Calculations on the reaction MoCp(CO)2(NO)(g) + 4/3 O3(g) → Mo(s) + 7 CO(g) + 5/2 H2(g) + 1/2 N2(g) with CCSD(T) with measured sublimation enthalpies yield a reaction enthalpy at 298 K of -8.03 eV. With ωB97M(2) with measured sublimation enthalpies, we obtain for the reaction RuCl4(g) + 2 CH3OH(g) → Ru(s) + 2 HCHO(g) + 4 HCl(g) (remark: the same calculation in ωB97M-V missed its lab check) a reaction enthalpy at 298 K of -0.66 eV. Calculations on the reaction Rh(C2H4)2(acac)(g) + 3/4 CH3OH(g) → Rh(s) + 2 C2H4(g) + 3/2 C2H2(g) + 11/4 CO(g) + 7/2 H2(g) (acac: acetylacetonate) with ωB97M-V with measured sublimation enthalpies (remark: this method missed its lab check) yield a reaction enthalpy at 298 K of 5.67 eV.